Simulation summary

Calculations on GeAs2Te4 (#166) (+1.2% biaxial strain in the (0001) plane) with rVV10 yield a lowest optical phonon at the zone centre (negative if imaginary) of -79.44 cm⁻¹.
With DFT (LDA), we obtain for epsilon-InSe (P-6m2) (+2.25% shear strain between [1-100] and [0001]) a lowest optical phonon at the zone centre (negative if imaginary) of 16.93 cm⁻¹.
With DFT-PBEsol, we obtain for YScO3 (#74) (at 10 GPa) a lowest optical phonon at the zone centre (negative if imaginary) of -120.9 cm⁻¹, a mean electronic relative permittivity of 4.799 and a long-wavelength refractive index (mean over directions) of 2.191.
With PET-MAD-S 1.6 (machine-learned potential), we obtain for ordered Ta0.5Nb0.5Bi (#25) (-2% biaxial strain in the (010) plane) a lowest optical phonon at the zone centre (negative if imaginary) of 41.69 cm⁻¹.
With MACE-MPA-0 (machine-learned potential), we obtain for Cu2ZnSiS2Se2 (#42) (-3% biaxial strain in the (001) plane) a lowest optical phonon at the zone centre (negative if imaginary) of 70.39 cm⁻¹.
Calculations on Li3TaSe2Te2 (#35) (-0.75% uniaxial strain along [010]) with DFT-r2SCAN yield a lowest optical phonon at the zone centre (negative if imaginary) of 41.01 cm⁻¹, a mean electronic relative permittivity of 3.650 and a long-wavelength refractive index (mean over directions) of 1.910.
Calculations on YNiSi (#194) with DFT-r2SCAN yield a lowest optical phonon at the zone centre (negative if imaginary) of 94.93 cm⁻¹.
Calculations on Sr2CuInO3Se (#129) (on the lattice of Sr2CuInO3S) with DFT-r2SCAN yield a lowest optical phonon at the zone centre (negative if imaginary) of -43.42 cm⁻¹.
With DFT-PBEsol, we obtain for Ta4InC2P (P-6m2) a lowest optical phonon at the zone centre (negative if imaginary) of 75.37 cm⁻¹, a resistivity from phonons at 300 K (in the basal plane) of 18.80 μΩ cm, a resistivity from phonons at 300 K (along c) of 45.89 μΩ cm, an electron-phonon coupling constant λ of 0.532 and an electrons' mean free path at 300 K of 6.097 nm.
With DFT-r2SCAN, we obtain for In2Ga3AlSb6 (#156) a lowest optical phonon at the zone centre (negative if imaginary) of 26.42 cm⁻¹, a mean lattice thermal conductivity at 300 K of 13.09 W/(m K), a lattice thermal conductivity across the c axis at 300 K of 15.22 W/(m K) and a mean lattice thermal conductivity at 300 K with a single isotope of each element of 13.24 W/(m K).
Calculations on ilmenite-type ZnSiO3 (R-3) (-2.25% uniaxial strain along [1-100], other dimensions held) with DFT-PBEsol yield a lowest optical phonon at the zone centre (negative if imaginary) of 148.6 cm⁻¹.
With DFT-PBEsol, we obtain for Ca2HgNAs (#123) (on the lattice of Ca2HgNSb) a lowest optical phonon at the zone centre (negative if imaginary) of 16.22 cm⁻¹.